Compound & Symmetry & Case & Method & Remark & Result \\
\hline
Co7Ni2 & P-31m & - & HSE06 & - & density of states within about 0.2 eV of the Fermi energy 0.253 states/eV per atom; spin polarization near EF -19.14 %; largest local magnetic moment (spin contribution) 2.092 Bohr magnetons \\
Nb4V2Mo3 & P-3m1, No. 164 & biaxially strained by +1% in the (0001) plane & r²SCAN & - & density of states within about 0.2 eV of the Fermi energy 1.007 states/eV per atom; mean in-plane stress σ∥ (positive = tensile) 2.304 GPa \\
Bi2RuFeO6 & C2/m & - & TPSS & - & density of states within about 0.2 eV of the Fermi energy 0.476 states/eV per atom; spin polarization near EF -52.96 %; largest local magnetic moment (spin contribution) 3.141 Bohr magnetons \\
Mg2Ge3 & C2/m, No. 12 & - & optB86b-vdW & - & density of states within about 0.2 eV of the Fermi energy 0.458 states/eV per atom \\
Mg4CoCu3 & P4/mmm, No. 123 & - & PBEsol & - & density of states within about 0.2 eV of the Fermi energy 0.450 states/eV per atom; spin polarization near EF -19.63 %; VRH shear modulus G 41.68 GPa; Hill-averaged Young's modulus 106.6 GPa; elastic constant C11 161.8 GPa; elastic constant C12 12.97 GPa \\
Cu2Se & P-3m1 & - & HSE06 & - & density of states within about 0.2 eV of the Fermi energy 0.215 states/eV per atom \\
Ni2Co5Cu & Cmmm, No. 65 & lattice parameters set to Pt2Co5Cu values & r²SCAN & - & density of states within about 0.2 eV of the Fermi energy 0.957 states/eV per atom; spin polarization near EF -71.17 %; largest local magnetic moment (spin contribution) 2.078 Bohr magnetons; M_orb for the most magnetic atomic species 0.090 Bohr magnetons \\
NbPt2S4Te2 & C2/m, No. 12 & - & HSE06+D3(BJ) & - & density of states within about 0.2 eV of the Fermi energy 0.257 states/eV per atom \\
Ba2PtF6 & I4/mmm, No. 139 & - & PBEsol & doubtful: a missing or small moment may come from starting with too little spin, or none & density of states within about 0.2 eV of the Fermi energy 0.116 states/eV per atom \\
Hf3InP & Cmcm & +2.4% uniaxial strain along [010], other dimensions held & HSE06 & - & density of states within about 0.2 eV of the Fermi energy 0.530 states/eV per atom \\
CrMnPt4Al2 & P4/mmm, No. 123 & - & PBEsol & not the ground state & density of states within about 0.2 eV of the Fermi energy 0.625 states/eV per atom; spin polarization near EF 54.59 %; largest local magnetic moment (spin contribution) 3.586 Bohr magnetons; M_orb for the most magnetic atomic species 0.065 Bohr magnetons; VRH shear modulus G 79.89 GPa; Hill-averaged Young's modulus 211.9 GPa \\
CrHf2NbN4 & I-4m2, No. 119 & - & TM & - & density of states within about 0.2 eV of the Fermi energy 0.371 states/eV per atom; spin polarization near EF 18.45 %; largest local magnetic moment (spin contribution) 2.824 Bohr magnetons \\